According to PBEsol, Ca4MgTe3S2 (space group Imm2) (remark: doubtful: the cell and its end members may not have kept one structure) has a ΔE_mix vs. Immm Ca4MgS5 and Immm Ca4MgTe5 of 57.58 meV atom⁻¹. According to SevenNet-l3i5+D3(BJ) (machine-learned potential), Ca4MgTe2S3 (space group Imm2) (remark: doubtful: the cell and its end members may not have kept one structure) has a ΔE_mix vs. Immm Ca4MgS5 and Immm Ca4MgTe5 of 68.84 meV atom⁻¹.